DFT results

1. Rh7Li in Fm-3m: GFN1-xTB (tight binding) G_Hill 96.96 GPa, Hill Young's modulus EH 248.1 GPa, elastic stiffness coefficient c11 278.5 GPa, elastic stiffness coefficient c12 142.1 GPa, elastic stiffness coefficient c44 122.7 GPa, Poisson's ratio νH in the Hill approximation 0.280